DFT results

Formula	Symmetry	Case	Functional	Remark	Substitution energy [eV]
monoclinic Ca1 Mg8 Pd4	C2/m	Ag_{Pd} defect, 1-in-8 replacement	r2SCAN+D3(BJ)-ATM	-	1.1
tetragonal Au1 Pt6 Rh1	P4/mmm	Zn_{Au} defect, 1-in-4 replacement	r²SCAN	-	-1.7
rhombohedral Co3 Cu1 Ni2 S8	R3m	Cd_{Ni} defect (4-fold site), 1-in-4 replacement	GGA-PBEsol	-	0.7
trigonal C1 N4 Nb1 W4	P3m1	As_{N} defect (site 2 of 4), 1-in-16 replacement	LDA	doubtful: it includes the strain energy of another functional's geometry	3.8
BaAu2GaSi	Cmme	Ag substituting for Au (4-fold site), 1 in 12	BEEF-vdW	doubtful: it includes the strain energy of another functional's geometry	0.5
orthorhombic lead monoxide	-	Pd_{Pb} defect, 1-in-16 replacement	PET-OMat-S (machine-learned potential)	doubtful: it includes the strain energy of another functional's geometry	2.2
trigonal silver hydrogen phosphate	P3112	Hg_{Ag} defect (5-fold site), 1-in-6 replacement	GGA-PBEsol	-	0.2
tetragonal Ca1 Ir2 Nb1 Ti1	I-4m2	Sc_{Ca} defect, 1-in-5 replacement	GGA-PBEsol	-	0.0